1. hexagonal GaN, complex of Ga-site Mg and Ga-site B, ground-state structure at each charge state q: DD-r2SCAN (remark: not checked against measurements) V_rel (q = -1, EF = VBM) -9.9 Å³, relaxation volume for q = -1, EF at the CBM -15.9 Å³, ∂E^f/∂ε_biax, (001) plane, tensile ε > 0, q = -1, EF = VBM 207 meV/%, rate of change of the formation energy with uniaxial-stress tensile strain along [100], q = -1, Fermi energy at the valence band edge, lowest value over orientations 54 meV/%, upper limit over orientations of the formation energy vs. tensile strain slope, uniaxial stress along [100], charge -1, Fermi energy at the valence band edge 81 meV/%
2. baddeleyite-type HfO2, complex of Hf-site Sc and O-site C, ground-state structure at each charge state q: r2SCAN (remark: not checked against measurements) V_rel (q = +3, EF = VBM) 3.3 Å³, relaxation volume for q = +3, EF at the CBM 5.9 Å³, ∂E^f/∂ε_biax, (001) plane, tensile ε > 0, q = +3, EF = VBM -78 meV/%, linear coefficient of E_f(ε) for uniaxial stress in the [100] direction, ε > 0 in tension, charge state +3, εF at the VBM 29 meV/%
3. beta-Ga2O3 (C2/m), N on O's site next to Zr on Ga's site, in its lowest form at each charge: r2SCAN (remark: not checked against measurements) relaxation volume in charge state 0 11.0 Å³, dE_f/dε for biaxial strain in the (001) plane, tension positive, q = 0 -187 meV/%, dE_f/dε (uniaxial stress ∥ [100], tensile ε > 0, q = 0) -44 meV/%
4. baddeleyite (ZrO2), complex of Zr-site La and Zr-site Al, ground-state structure at each charge state q: r2SCAN (remark: not checked against measurements) V_rel (q = -2, EF = VBM) 10.7 Å³, relaxation volume for q = -2, EF at the CBM 10.5 Å³, ∂E^f/∂ε_biax, (001) plane, tensile ε > 0, q = -2, EF = VBM -98 meV/%, linear coefficient of E_f(ε) for uniaxial stress in the [100] direction, ε > 0 in tension, charge state -2, εF at the VBM -132 meV/%